DFT results

At the SCAN level, Rb2CaSnCl5Br in Amm2 (remark: doubtful: it includes the strain energy of another functional's geometry) shows an enthalpy of mixing ΔH$_{mix}$ from the Cmmm end members Rb$_{2}$Ca$_{2}$Cl$_{5}$Br and Rb$_{2}$Sn$_{2}$Cl$_{5}$Br of 12.97 meV/atom.